Calculated properties

Crystal & Space group & System & Theory & Remark & Result \\
\hline
low-density non-crystalline InGaZnO4 (mass density 4.75 g/cm³) & - & O atom (neighbours Ga at 1.84 Å (which has 4 O), In at 2.09 Å (4 O), In at 2.14 Å (5 O); 2.75 Å from the defect) at an O vacancy (charge +2; the missing O was bonded to 2 In and 1 Ga; nearest metals In at 2.1 Å, In at 2.3 Å, Ga at 2.7 Å, Ga at 3.3 Å and Ga at 3.9 Å) & r²SCAN with a full core hole & such values missed their lab check; a learned potential made the glass & shift of the onset of the O K-edge absorption (relative to the same atom without the defect) -0.45 eV; shift of the centroid of the O K-edge absorption (relative to the same atom without the defect) -0.15 eV \\
Ni_Al substitutional defect at the Al3Sc(111)/Ti(0001) coincidence-lattice interface & - & Γ = 1/0.87 atoms/nm², 1:4 interface supercell, twisted by 0°, Ti lattice strained -1.6% and -1.6% & DFT-PBEsol & the same calculation in r2SCAN missed its lab check; an idealized interface, with no sites tried inside the Ti; the conductor would break within itself first & Rice-Wang change in the work of separation per solute atom (negative if embrittling) (solute on the Al3Sc fracture surface) 0.21 eV \\
a free-standing (100) film of 5 cation layers cut from tetragonal (P42/nmc) HfO2 & - & indexed on a 3.6 × 3.6 × 5.2 Å cell, bare & HSE06 on r²SCAN+rVV10 geometries & not checked against measurements; it may have no barrier to the lower form; only metastable & surface energy (mean of both faces) 1.60 J/m2; energy relative to the bulk monoclinic (P21/c) phase 890.5 meV per cation; magnitude of the difference between its faces' vacuum levels 0.00 eV \\
Cl on O's site in amorphous In-Ga-Zn oxide (In:Ga:Zn = 1:3:2) & - & mean over sites & HISS & a learned potential made the glass; not checked against measurements; a lower hop is often missed; one hop doesn't show how mobile it is & lowest single-hop barrier (charge +1, Cl moves to another place) 1.53 eV \\
Y-O bond-breaking step in the wet etch of Y(OH)2(H2O)-OSi(OH)3 (cluster model of Y silicate) by aqueous H2O2 (O-O bond retained) & - & 3 added explicit waters, c(etchant) = 1 mol/L, via initial addition of the new group to the metal & B3LYP-D4/C-PCM & this method missed its lab check; the metal has fewer neighbors than in many solids, so may react far more easily than its film; the metal may hold too few waters; ωB97M-V's barriers on metals are below measured ones; forms with a further bridge, which can be much lower, were left out & Gibbs energy rise at 25 °C (between the two points that set ωB97M-V's barrier) 33.9 kJ/mol \\
antipolar orthorhombic (Pbca) ZrO2 with uncompensated vacancies on 3.12% of the O sites & - & clamped to the polar phase's (111) plane at 0% biaxial strain, in its own lowest orientation, Zr32O62 cell & HSE06 on r²SCAN+rVV10 geometries & not checked against measurements & energy relative to the polar Pca21 film -9.2 meV per formula unit \\
Sn(NMe2)4 adsorbed on Ge(100)-(2×1), with one OH and one H on each dimer, and every OH on the same side of the row & - & coverage 0.78 per nm², reacted: SnC8H25N4O (with OH from the surface, on Ge) & ωB97M-V//r²SCAN+rVV10 & not checked against measurements; other products may be lower & reactive adsorption energy from the gas (negative if exothermic) -1.44 eV \\
wurtzite GaN & P63mc & Mn on Ga's site next to interstitial F, charge +1, spin 1, about Cs symmetry, nucleus: Ga with 4 N at 1.92 to 1.97 Å, 3.22 Å from the atom with the most spin, mean of 2 alike & DFT-HSE06 & may be spin-contaminated; the isotropic part lacks core polarization & principal ⁶⁹Ga hyperfine value (smallest in size) 35.0 MHz; principal ⁶⁹Ga hyperfine value (middle in size) 35.3 MHz; principal ⁶⁹Ga hyperfine value (largest in size) 37.0 MHz \\